Q: What does LDA give for Ag2Sb2TeSe3 (I4/mmm) (remark: doubtful: it includes the strain energy of another functional's geometry)?
A: The formation energy referenced to the P4/mmm phases of AgSbTe2 and AgSbSe2 is -2.146 meV/atom.